Simulation summary

- AsTa (space group I41md), isolated 1.12 nm thick (112) slab, 10 atomic layers, unlike faces with the top one Ta-terminated: PBEsol + non-self-consistent spin-orbit coupling on rescaled r2SCAN geometries (remark: functionals differ widely on its moments) density of states at the Fermi level 0.706 states/(eV atom)
- Ta (space group Im-3m), randomly placed interstitial O atoms, 12.0 per 100 lattice sites: PBEsol density of states at the Fermi level 0.82 states/(eV atom)
- PtSi (space group Pnma), free-standing 0.46 nm diameter [010] nanowire, 4 atoms per repeat, as Pt2Si2: PBEsol on rescaled r2SCAN geometries (remark: the relaxation wasn't fully converged; functionals differ widely on its moments; its moments gain little, and may vanish with more k-points; another spin state competes) density of states at the Fermi level 1.70 states/(eV atom)
- Al (space group Fm-3m), isolated 0.8 nm thick (100) slab, 4 atomic layers: PBEsol on rescaled r2SCAN geometries density of states at the Fermi level 0.427 states/(eV atom)